GaHfZr2N4 (P2/m) by HSE → density of states N(E) averaged over approximately EF ± 0.2 eV 0.253 states/eV per atom
TaMoRuIr5 (Pmm2) by r²SCAN → density of states N(E) averaged over approximately EF ± 0.2 eV 0.437 states/eV per atom